At the r2SCAN+rVV10 level, the reaction H(surface) + 1/2 Cl2(g) → Cl(surface) + 1/2 H2(g) on 4H-SiC(0001), with one H on each top Si atom, after replacing 1.0 H per nm² by Cl (0.98 nm² cell) (remark: this method missed its lab check on metals; on the hexagonally stacked one of this polytype's two terraces) shows a mean energy change of the reaction on going from zero to this coverage of -1.95 eV.